V_O near the a-Al<sub>2</sub>O<sub>3</sub>/a-InGa<sub>3</sub>Zn<sub>2</sub>O<sub>8</sub> interface (1.9 Å into the amorphous Al2O3 from interface 1, at a site bonded to 2 Al + 1 Ga) was studied in TASK (remark: one site in one model; a nearby site is lower; a lower state of another sort isn't counted; a lower structure may be missing; the same calculation in HSE06 missed its lab check), where its transition level above valence band of amorphous InGa3Zn2O8 (+2/0) equals 2.53 eV.